Simulation summary

Q: What does PBE+D3(BJ) give for a sheet of In2TeSe in R3m (2 layers) (remark: doubtful)?
A: The VBM depth below vacuum is 5.54 eV.

Experiment gives CdTe (phase not stated) an ionisation energy of 5.78 eV (photothreshold).
Task: estimate the HSE06@PBE result for a (101̄0) slab of cinnabar cadmium telluride (5.2 Å slab).
Answer: VBM depth below vacuum 5.69 eV

Task: estimate the r2SCAN result for a (001) slab of BiNaO₂ in P2₁/m (6.5 Å slab) (remark: doubtful: the cells may differ in a second way, such as a distortion that only some of them made, so their differences needn't come from the stated change).
Answer: VBM depth below vacuum 4.52 eV

Q: What does PBEsol give for a (001) slab of KSbS₂ in C2/c (14.6 Å slab)?
A: The VBM depth below vacuum is 4.71 eV.

Q: What does PBE+U give for a (110) slab of chalcopyrite copper gallium diselenide in I4̄2d (10.0 Å slab)?
A: The VBM depth below vacuum is 5.74 eV.

Q: What does LDA give for the (010) surface of AlGa3N4 in Cm (6.3 Å film)?
A: The VBM depth below vacuum is 6.15 eV.

Task: estimate the LDA result for a (100) slab of laurionite-type HPbOBr (10.9 Å slab).
Answer: VBM depth below vacuum 6.82 eV

Task: estimate the PBE+D3 result for a (010) slab of Zn₃MgO₄ in Cm (8.1 Å slab).
Answer: VBM depth below vacuum 5.86 eV

Task: estimate the PBE result for a (010) slab of TiTaO₄ in Cmmm (3.4 Å slab).
Answer: VBM depth below vacuum 5.53 eV

Q: What does PBEsol give for the (11-20) surface of BiSb3 in R3m (8.7 Å film)?
A: The VBM depth below vacuum is 4.31 eV.

Task: estimate the vdW-DF-C09 result for a (0001) slab of 4H-germanium (13.1 Å film with H-terminated surfaces).
Answer: VBM depth below vacuum 4.32 eV

Q: What does PBE+D3 give for a (100) slab of Al₂PAs in P4̄m2 (17.9 Å slab)?
A: The VBM depth below vacuum is 5.44 eV.

In the lab, SiO2 (amorphous) shows an ionisation energy of 9.4 eV.
Task: estimate the LDA result for a (110) slab of rutile-type silica (14.8 Å slab).
Answer: VBM depth below vacuum 8.20 eV

Q: What does PW91 give for a (110) slab of chalcopyrite magnesium silicon nitride in I4̄2d (9.8 Å slab)?
A: The VBM depth below vacuum is 5.35 eV.

Task: estimate the r2SCAN result for a (100) slab of yttrium tantalate (YTaO₄) in P2₁ (5.1 Å slab).
Answer: VBM depth below vacuum 6.98 eV

Q: What does LDA give for a 2D slab of Bi₂Sb₂SeSTe₄ in Cm (1 layer thick) (remark: doubtful)?
A: The VBM depth below vacuum is 5.89 eV.

Experimentally, AlN (P63mc) has an ionisation energy of 9.5 eV (air-exposed epitaxial film, unchanged after sputter and anneal, synchrotron ARUPS).
Task: estimate the LDA result for a (110) slab of rocksalt aluminum nitride (11.5 Å slab).
Answer: VBM depth below vacuum 4.77 eV

Q: What does r²SCAN+rVV10 give for a 2D slab of W₂S₃Se in Pm (2-layer slab) (remark: doubtful)?
A: The VBM depth below vacuum is 5.41 eV.

Task: estimate the r2SCAN result for the (110) surface of zinc-blende SiGe in F-43m (15.7 Å film, hydrogen-capped).
Answer: VBM depth below vacuum 4.54 eV

Task: estimate the PBEsol result for a (112̄0) slab of Zn₃Hg₂S₄Se in R3m (4.0 Å slab).
Answer: VBM depth below vacuum 5.84 eV

Task: estimate the PBE+D3(BJ) result for a (100) slab of rubidium trisulfide (Rb₂S₃) in Cmc2₁ (3.8 Å slab).
Answer: VBM depth below vacuum 4.02 eV

Task: estimate the r²SCAN+rVV10 result for a 2D slab of GaInS₂ in R3m (1 layer thick) (remark: doubtful).
Answer: VBM depth below vacuum 6.52 eV

Q: What does HSE06@PBE give for a (112̄0) slab of LuCsS₂ in R3̄m (4.0 Å slab)?
A: The VBM depth below vacuum is 5.69 eV.

Q: What does PBE give for a (112̄0) slab of Pb₃S₂Se in P3̄m1 (8.4 Å slab)?
A: The VBM depth below vacuum is 4.61 eV.